{"compound": "H2O2* dissociation into OOH* + H* on the Ir(111) surface at an acac coverage of 3.1 nm⁻²", "system": "1.61 nm² cell, acac: acetylacetonate", "method": "optB88-vdW//rev-vdW-DF2", "remark": "the same calculation in rev-vdW-DF2 missed its lab check on clean surfaces' barriers; the layer has a lower arrangement that the search missed; the search may have missed a lower arrangement of the layer; it binds differently on the clean surface; the clean surface's cell may differ in width", "energy of the transition state less that on the clean surface, both relative to the gas [eV]": 0.11}
{"compound": "Ru(acac)2(CO)2* → Ru(acac)(CO)2* + acac* on Ru(10-15) with 5.9 CO nm⁻² preadsorbed", "system": "1.69 nm² cell, acac: acetylacetonate", "method": "rev-vdW-DF2", "remark": "this method missed its lab check on clean surfaces' barriers; the clean surface was searched harder than the layer; DFT didn't follow the whole path; it binds differently on the clean surface; the clean surface's value is doubtful", "energy of the transition state less that on the clean surface, both relative to the gas [eV]": 1.85}